First-principles data

r2SCAN meta-GGA run on TiC (space group Fm3̄m), Liᵢ defect finished: QTAIM atomic charge q(Li) = 0.76 e, magnetic moment on the Li atom = 0 μ_B, relaxation volume ΔV_rel = 8.4 Å3, minimum Li-C distance = 1.89 Å, minimum Li-Ti distance = 2.06 Å
r2SCAN meta-GGA run on wurtzite BeO (space group P63mc), B on Be's site next to Li on Be's site, charge 0, atom: Li with 4 O at 1.80 to 1.86 Å, part of the defect finished: ground-state Bader charge of Li = 0.82 e
r2SCAN meta-GGA run on ZrB2 (space group P6/mmm), Li migration by the vacancy mechanism, on Zr's site, paired with a vacancy of Zr finished: lithium Bader net charge in the minimum-energy state = 0.88 e, local magnetic moment on Li in the most stable configuration = 0 μ_B, relaxation volume in the lowest-energy state = -6.1 Å3, minimum Li-B distance in the ground state = 2.52 Å, minimum Li-Zr distance in the ground state = 3.14 Å
r2SCAN meta-GGA run on AlOs (space group Pm3̄m), Li(Al) defect finished: QTAIM atomic charge q(Li) = 0.83 e, magnetic moment on the Li atom = 0 μ_B, relaxation volume ΔV_rel = -2.2 Å3, minimum Li-Os distance = 2.58 Å, minimum Li-Al distance = 2.98 Å
r2SCAN meta-GGA run on Ta₄N₃ (space group I4/mmm), migration of the lithium interstitial, vacancy-ordered rock-salt structure finished: lithium Bader net charge in the minimum-energy state = 0.71 e, local magnetic moment on Li in the most stable configuration = 0 μ_B, relaxation volume in the lowest-energy state = 6.9 Å3, minimum Li-Ta distance in the ground state = 2.22 Å